DFT results

DFT-r2SCAN gives the lanthanum nickel copper phosphide La2Ni3CuP4 (space group P-4m2) a density of states at the Fermi level of 0.31 per eV per atom.

DFT-r2SCAN gives Sr3Ag4Sn2 intermetallic (space group C2/m) a density of states at the Fermi level of 0.59 per eV per atom.

DFT-r2SCAN gives Ag6S2F (space group C2/m) a density of states at the Fermi level of 0.12 per eV per atom.

DFT-r2SCAN predicts that Mg2Pt5Ga intermetallic (space group Pbam) has a density of states at the Fermi level of 0.38 per eV per atom.

DFT-r2SCAN predicts that the strontium nickel arsenide SrNi5As3 (space group Cmcm) has a density of states at the Fermi level of 0.51 per eV per atom.

DFT-r2SCAN gives Mg4IrAu2 (space group R-3m) a density of states at the Fermi level of 0.38 per eV per atom.

DFT-r2SCAN gives Ba4Sn2O (space group P21/m) a density of states at the Fermi level of 0.13 per eV per atom.

DFT-r2SCAN predicts that Sc2RuGa3 (space group R-3m) has a density of states at the Fermi level of 0.61 per eV per atom.